{"compound": "SnMgRbCs", "space_group": "Amm2, orthorhombic", "method": "r2SCAN", "magnitude of CQ(Rb) [MHz]": 8.01, "highest-frequency Rb NQR line [MHz]": 4.06, "Vzz(Mg) [×10²¹ V/m²]": -4.03, "(Vxx − Vyy)/Vzz at the Mg site": 0.12, "magnitude of CQ(Mg) [MHz]": 19.4, "highest-frequency Mg NQR line [MHz]": 5.80}
{"compound": "GaAu7Ge2", "space_group": "Cmmm, orthorhombic", "method": "r2SCAN", "magnitude of CQ(Ge) [MHz]": 41.7, "highest-frequency Ge NQR line [MHz]": 6.95}
{"compound": "V2TaSb", "space_group": "Ama2, orthorhombic", "method": "r2SCAN", "magnitude of CQ(Sb) [MHz]": 34.6, "highest-frequency Sb NQR line [MHz]": 10.2}
{"compound": "OsCs2Cl2F4", "space_group": "Fmmm, orthorhombic", "method": "r²SCAN+rVV10", "magnitude of CQ(Cl) [MHz]": 33.2, "highest-frequency Cl NQR line [MHz]": 16.8}
{"compound": "SrSb2F12", "space_group": "P-1, triclinic", "method": "r²SCAN+rVV10", "magnitude of CQ(Sb) [MHz]": 46.8, "highest-frequency Sb NQR line [MHz]": 13.2}
{"compound": "CuGdS2", "space_group": "P21/c, monoclinic", "method": "r2SCAN", "magnitude of CQ(Cu) [MHz]": 7.58, "highest-frequency Cu NQR line [MHz]": 3.92}
{"compound": "CuPd4LaSb2", "space_group": "R-3m, rhombohedral", "method": "r2SCAN", "magnitude of CQ(Cu) [MHz]": 0.660, "highest-frequency Cu NQR line [MHz]": 0.330, "Vzz(Sb) [×10²¹ V/m²]": -2.80, "(Vxx − Vyy)/Vzz at the Sb site": 0.00, "magnitude of CQ(Sb) [MHz]": 36.7, "highest-frequency Sb NQR line [MHz]": 11.0}
{"compound": "ordered MgHf0.5Zr4.5", "space_group": "P4/mmm, tetragonal", "method": "r2SCAN", "magnitude of CQ(Hf) [MHz]": 590, "highest-frequency Hf NQR line [MHz]": 126}